{"formula": "SrBa2STeSe", "sg": "Pm", "xc": "DFT-PBEsol", "E_f [eV per atom]": -1.9}
{"formula": "NiCoFeMn", "sg": "I-4m2", "xc": "MACE-MPA-0 (machine-learned potential)", "E_f [eV per atom]": 0.0}
{"formula": "(100)-oriented FeTi4 surface", "sg": "I4/m", "case": "film thickness 14.1 Å", "xc": "DFT-HSE06", "E_vac − EF [eV]": 3.8}
{"formula": "Sc8P2As2Bi3Sb", "sg": "C2/m", "xc": "DFT-PBEsol", "E_f [eV per atom]": -1.1}